formula; symmetry; method; remark; formation energy from the elements [eV atom⁻¹]
CsRb3Pt2Sb4; Amm2; MACE-MPA-0 (machine-learned potential); -; -0.47
C6H6IAs; P2_1/m; PET-MAD-S 1.6+D3(BJ) (machine-learned potential); -; 0.07
SrSbAsO6; P-31c; r²SCAN; -; -2.05
Ni2FeS4; C2/m; SevenNet-l3i5 (machine-learned potential); -; -0.36
FeCoCaGe2; I-4m2; PET-OMat-S (machine-learned potential); -; -0.39
BiGa2SbO8; Immm; MACE-MPA-0 (machine-learned potential); -; -1.56
Pt4PdNi5; P4/mmm; OFR2; doubtful: it includes the strain energy of another functional's geometry; -0.07
Mn2NiCo; P-6m2; TM; doubtful: it includes the strain energy of another functional's geometry; 0.09
CoIr2Mo; Ama2; GGA-PBEsol; -; -0.26
Hg3STe2; P1; r2SCAN+D4; doubtful: it includes the strain energy of another functional's geometry; -0.16
Be3HgS3Te; P3m1; LDA; doubtful: it includes the strain energy of another functional's geometry; -0.61
Co2CaBa3O8; P-3m1; LDA; "not the ground state; doubtful: it includes the strain energy of another functional's geometry"; -2.38